When Ca on Ti's site in anatase TiO2 (space group I41/amd) is calculated with DFT (r2SCAN), the nearest-neighbour Ca–O distance, charge state 0 is 2.13 Å and the displacement of Ca from the lattice site in charge state 0 is 0.22 Å.